Simulation summary

- a-InGaZnO4 (cooling rate 3 K/ps), Ga atom (with a share of the trapped electrons; neighbours O at 1.86, 1.91 and 1.93 Å; nearest metal In at 2.80 Å; 1.83 Å from the defect) at an O vacancy holding one H (charge -1; as H on metal; the missing O was bonded to 1 In, 1 Ga and 1 Zn; nearest metals In at 1.7 Å, Ga at 1.8 Å, Zn at 2.1 Å, Zn at 2.8 Å and Ga at 3.1 Å): LAK on r2SCAN geometries (remark: such values missed their lab check; a learned potential made the glass; metals trap two of the electrons, and in HSE06 such forms are almost never as stable as charge +1) quadrupole coupling C_Q of ⁷¹Ga 9.8 MHz, field-gradient asymmetry η 0.89